First-principles data

[r2SCAN+rVV10] Ga2HgSe2Te2 (C2, #5): energy of formation = -0.46 eV per atom
[DFT (PBEsol)] SnAu2BaS4 (I222, #23): energy of formation = -0.76 eV per atom
[DFT (PBEsol)] Ni3CuMo2Ti6 (I4mm, #107): energy of formation = -0.25 eV per atom
[r2SCAN meta-GGA] AgGeP (R3m): energy of formation = 0.22 eV per atom
[DFT (PBEsol)] Si5C3Ge2 (Imm2): energy of formation = 0.10 eV per atom
[r2SCAN meta-GGA] lutetium orthoaluminate (P21/m, #11): energy of formation = -3.60 eV per atom
[r2SCAN meta-GGA] Ga7P4As3 (R3m, #160): energy of formation = -0.49 eV per atom
[MACE-MPA-0 (machine-learned potential)] Ga4AlSb3As2 (Imm2): energy of formation = -0.22 eV per atom